Simulation summary

reaction Ru(PhEt)(chd)* → Ru(cyclo[C(CHCH3)CHCHCHCHCH])(chd)* + H* on Ru(0001) precovered with 10.1 H per nm², 1.59 nm² cell, PhEt: ethylbenzene, chd: 1,3-cyclohexadiene by rev-vdW-DF2 (remark: the search may have missed a lower arrangement of the layer) → C-H bond length in the transition state (breaking bond) 1.47 Å, imaginary frequency of the transition state (magnitude, rigid slab) 841 cm^-1, transition-state net Bader charge of the adsorbate -0.14 e, ΔZPE‡ (forward) -0.14 eV